Calculated properties

Mo(110) with half a monolayer of O adsorbed at three-fold hollows in a (2×1) pattern, surface Mo atom (bonded to O and 10 Mo, and to Zn of the adsorbate; 1.2 Å below the adsorbate-free surface's top heavy atom; one of 2 alike) beside reacted ZnEt2 (split into C2H5Zn (on Mo) and C2H5 (on Mo)), coverage 0.89 per nm² by r²SCAN ΔSCF on r²SCAN+rVV10 geometries (remark: its lab check passed, but had no case like this; other products may be lower) → Mo 3d5/2 binding energy (referenced to the Fermi level, calibrated to one measured line) 227.91 eV, ΔBE(Mo 3d5/2) vs. the substrate peak 0.02 eV, initial-state contribution to the substrate-referenced molybdenum 3d5/2 binding-energy shift 0.12 eV, screening component of the substrate-referenced molybdenum 3d5/2 binding-energy shift -0.10 eV